First-principles data

With DFT-PBEsol, we obtain for ruthenium at the iron position in MgFeIr2 intermetallic (space group #123) (1 of 8 replaced) a lattice constant a of 2.739 Å, a c of 7.397 Å, an average nearest-neighbor distance at the 12-coordinate dopant site of 2.629 Å and a volume change per atom of 0.628 %.
Calculations on a (11-20)-oriented surface of Y2Cu6Al intermetallic (space group #164) (10.7 Å thick layer) with BLYP (remark: doubtful: it includes the strain energy of another functional's geometry) yield a surface formation energy of 1.13 J/m^2.
With BEEF-vdW, we obtain for platinum at the cobalt position (12-fold site) in Co21B6Sn2 (space group #225) (1 of 21 replaced) (remark: doubtful: it includes the strain energy of another functional's geometry) a substitution energy E_sub of 0.18 eV.
Calculations on SnCu2SeTe2 (space group #36) with DFT (r2SCAN) yield a mass per unit volume of 5.968 g/cm^3, a mean NN distance of 2.512 Å, a lattice constant a of 12.73 Å, a lattice parameter b of 7.266 Å, a c of 6.979 Å and an average distance from Sn to its 4 nearest neighbors of 2.726 Å.
With hybrid DFT (HSE06), we obtain for SnAgFrCl4F2 (space group #5) an elastic Debye temperature θD of 105.2 K.
Calculations on Cr7NiMo8B8 (space group Cm) with HISS yield a calculated band-gap energy of 0.00 eV.
Calculations on Sc2PTe2 (space group R-3m) with rVV10 yield an E_f of -1.11 eV atom⁻¹.
With optB88-vdW, we obtain for a (110) slab of MgRuGa intermetallic (approximately 14 Å thick, with In on the outermost Ga sites) a workfunction of 4.12 eV.
Calculations on Ga2Ag2TeSe3 (space group #42) with DFT-PBEsol yield a ΔE_mix vs. P-4m2 AgGaTe2 and P-4m2 AgGaSe2 of 7.556 meV/atom.
With DFT (r2SCAN), we obtain for a (001)-oriented surface of RhPt2Pd8 intermetallic (space group #12) (11.8 Å thick layer) a workfunction of 4.93 eV.
With hybrid DFT (HSE06), we obtain for V2PdNi (space group Cmmm) a calculated band-gap energy of 0.00 eV.
Calculations on a neutral zinc antisite on the gallium site in SrCa2Zn2Ga2 intermetallic (space group #166) (28-atom simulation cell, with respect to the elemental phases) with PET-MAD-S 1.6 (machine-learned potential) yield an E_f of 0.73 eV.
With hybrid DFT (HSE06), we obtain for FeF2 (space group Pbcn) (remark: not the ground state) a calculated band-gap energy of 3.05 eV.
Calculations on the (100) surface of Bi3Sb2Te2 (space group C2/m) (14.4 Å film) with DFT-PBEsol yield a workfunction of 4.13 eV.
With DFT (r2SCAN), we obtain for Zn2AlInN2O2 (space group Pc) a calculated band-gap energy of 1.38 eV.
Calculations on palladium at the gold position (site 4 of 4) in calcium gold silicide Ca3Au8Si3 (space group #2) (1 of 16 replaced) with DFT-PBEsol yield a mean density of states in a window of roughly ±0.4 eV centred on EF of 0.369 states/eV per atom.